Simulation summary

Within r²SCAN, a neutral vacancy on the indium sublattice (V(In)) (site 3 of 3) in Ga4In3P6As in Cm (28-atom cell, from the pure elements) is found to have a formation energy of 4.42 eV.

Zn5Hf4Ca(110) in P4/mmm (4.7 Å film) was studied in LDA, where its density of states within about 0.2 eV of the Fermi level equals 1.183 states/eV per atom.

Within HSE06, Al5AuRu4 in P4/mmm is found to have a calculated band gap of 0.00 eV.

Ruthenium incorporated on the iridium sublattice (Ru(Ir)) in IrO2 in P42/mnm (1 in 8) was studied in rSCAN (remark: doubtful: it includes the strain energy of another functional's geometry), where its substitution energy equals -0.85 eV.

Potassium on the rubidium site in Rb2PdI6 in #225 (on 1 of 8 sublattice sites) was studied in r²SCAN, where its lattice constant a equals 11.32 Å, its mean distance from the doped site to its 12 nearest neighbours equals 3.986 Å and its change in volume per atom equals -0.359 %.

Within OFR2, the neutral oxygen interstitial (O(i)) in Al6CuTi7 in P2/m (28-atom cell) is found to have a density of states within about 0.4 eV of the Fermi level of 0.834 states/eV per atom.

Within r²SCAN, a neutral vacancy on the aluminum sublattice (V(Al)) (14-fold site) in Al3Rh2Ru in P4/mmm (24-atom cell) is found to have a mean outward shift of the defect site's first shell of neighbours of -0.021 Å and a largest shift of a host atom of 0.058 Å.

A neutral I vacancy in Cd4AsSe2I in I-42m (32-atom cell) was studied in LDA (remark: doubtful), where its net spin moment of the cell equals 0.000 μB and its largest spin moment on one atom equals 0.000 μB.

The (100) surface of V5Al3 in I-4m2 (3.7 Å film) was studied in WC, where its work function equals 3.80 eV.

Within PBEsol, Ag12InAu3 in Fmm2 is found to have a formation energy of -0.05 eV/atom.

Within SevenNet-0 (machine-learned potential), a neutral vacancy on the fluorine sublattice (V(F)) in GaTlF6 in R-3 (32-atom cell, from the pure elements) is found to have a formation energy of 2.21 eV.

Silicon incorporated on the antimony sublattice (Si(Sb)) (site 2 of 3) in Y6Sb5Se in C2/m (1 in 15) was studied in HSE06 (remark: doubtful: it includes the strain energy of another functional's geometry), where its substitution energy equals 1.10 eV.

Within r²SCAN, a neutral vacancy on the barium sublattice (V(Ba)) (site 1 of 2) in Ti2ScBa3O9 in P-3m1 (30-atom cell, from the pure elements) (remark: doubtful) is found to have a formation energy of 9.55 eV.

TlLiSe2(110) in I-42d (8.4 Å film) was studied in HSE06, where its electron affinity equals 4.37 eV.

The (100) surface of AuAsTe in C2/m (17.2 Å film) was studied in r²SCAN, where its surface energy equals 0.40 J/m2.

Nb2Ta2HfC5 in R-3m was studied in HSE06, where its density of states within about 0.4 eV of the Fermi level equals 0.237 states/eV per atom.